Calculated properties

At the DFT (PBEsol) level, rhombohedral ordered Cd0.5Zn0.5GeO3 in #146 shows a bulk modulus of 156 GPa. According to PET-OMat-S (machine-learned potential), tetragonal Sc2YN3 in #139 has a bulk modulus of 174 GPa. According to DFT (PBEsol), tetragonal RuCu in #123 has a bulk modulus of 239 GPa. According to SevenNet-0+D3(BJ) (machine-learned potential), monoclinic Sn3CO8 in #5 has a bulk modulus of 107 GPa. At the MACE-MPA-0 (machine-learned potential) level, RbOs2S6 in Fd-3m shows a bulk modulus of 62 GPa. At the MACE-MPA-0 (machine-learned potential) level, trigonal TiSiC2 in #156 shows a bulk modulus of 176 GPa. At the PET-OMat-S (machine-learned potential) level, ZrTa5C6 in P-3m1 shows a bulk modulus of 292 GPa. According to PET-MAD-S 1.6+D3(BJ) (machine-learned potential), monoclinic TaSbO5 in #6 has a bulk modulus of 196 GPa. According to PET-OMat-S (machine-learned potential), monoclinic SnGeSi10 in #8 has a bulk modulus of 76 GPa. At the MACE-MPA-0 (machine-learned potential) level, WSnS4 in Imma shows a bulk modulus of 36 GPa. At the PET-OMat-S (machine-learned potential) level, tetragonal Sr3MgFe2O6 in #123 shows a bulk modulus of 91 GPa. At the DFT (PBE) level, trigonal K2AgF3 in #164 shows a bulk modulus of 37 GPa.